[r²SCAN] ThNi2Ge2 (I4/mmm): average volume per atom = 16.8 A^3/atom
[r²SCAN] InSBr (Pmn21): average volume per atom = 30.8 A^3/atom
[r²SCAN] ordered Hf0.5Ti1.5Al (P-6m2): average volume per atom = 17.3 A^3/atom
[optB86b-vdW] Th2TeI2 (R-3m): average volume per atom = 33.5 A^3/atom